DFT results

## gaseous Pd(CO)2, name: dicarbonylpalladium
ωB97X-D3(BJ) results
central atom–ligand distance d(Pd–C): 1.946 Å
angle between two Pd–C bonds: 166 deg